DFT results

According to r2SCAN, BaIrZn3 (P4/nmm) has an ε_2^inter(3 eV) of 8.0 and an ε_2^inter(5 eV) of 8.2.
At the r²SCAN+U shifted to the HSE06 gap level, AlVO₃ (P2₁/m) shows a threshold energy for direct absorption of 1 per micrometer of 3.58 eV, a calculated blueshift of the absorption onset from the bandgap of 0.06 eV, a threshold energy for direct absorption of 10 per micrometer of 5.18 eV, an α_direct at λ = 589 nm of 0.00 per μm and a photovoltaic efficiency limit of a 0.5 μm film from direct optical transitions of 0.8 %.
According to r2SCAN, La₂Al₃Ge₄ (Cmce) has an enthalpy of formation of -0.54 eV/atom.
At the r²SCAN+U level, NaCoRuCl₆ (C2) shows a Co 3d PDOS per atom integrated over occupied states of 7.2, an occupied Co 3d band centre relative to the VBM of -4.07 eV, a Ru 4d PDOS per atom integrated over occupied states of 6.6, an occupied Ru 4d band centre relative to the VBM of -2.27 eV, a Cl 3p PDOS per atom integrated over occupied states of 5.5 and an occupied Cl 3p band centre relative to the VBM of -3.41 eV.